DFT results

HgCdTeS (R3m) by HSE06 hybrid DFT -> computed band gap 0.3 eV
Al4C2SeS (I-4) by HSE06 hybrid DFT -> computed band gap 2.3 eV
Mg2CoNb2O8 (C2/c) by HSE06 hybrid DFT -> computed band gap 3.9 eV
Ra2AmOsO6 (Fm-3m) by HSE06 hybrid DFT -> computed band gap 1.3 eV